At the BEEF-vdW level, Ag2ZnAsSe3S (space group P1, #1) (remark: doubtful: it includes the strain energy of another functional's geometry) shows an energy of mixing from Ag2ZnAsS4 and Ag2ZnAsSe4 in the I-4 structure of 2.123 meV/atom.